Simulation summary

According to PBEsol on r²SCAN+rVV10 geometries, the TaN/o-Hf0.5Zr0.5O2/TaN stack in short circuit ((001)-oriented Pca2_1 film, Ta-terminated (111) electrodes) (thickness 8 cation planes, ordered alloy, NaCl-type TaN strained to the film, abrupt single-domain model, cubic fluorite as the polarization reference, top interface with 1/2 additional F per outermost cation, polarization up (toward the top)) (remark: not checked against measurements; an electrode reconstructed; an electrode reconstructed in the reference capacitor; includes any change in the interface's reconstruction) has an energy change from the stoichiometric interface (relative to F2 at 0 K, uncorrected) of -3.94 eV per F added.
According to RPBE on r²SCAN+rVV10 geometries, the Mo(110)/wz-Al0.67Sc0.33N(0001)/Mo(110) heterostructure under short-circuit conditions (8 cation planes thick, ordered alloy with zigzag chains of the rarer cation, bcc Mo strained to fit the film, single domain, with 1/3 F added for each outermost cation at its top interface, polarized away from the top interface) (remark: not checked against measurements; an interface reacted; includes any change in the interface's reconstruction) has an energy change from the stoichiometric interface (relative to F2 at 0 K, uncorrected) of -2.71 eV per F added.